1. amorphous InGaZnO4 of low density (5.53 g/cm³), Ga atom (bonded to 4 O at 1.79 to 1.92 Å), defect-free, quenched sample 8: r2SCAN meta-GGA (remark: such values missed their lab check; a learned potential made the glass) ⁷¹Ga quadrupolar coupling constant C_Q 26.5 MHz, quadrupolar asymmetry parameter η_Q 0.44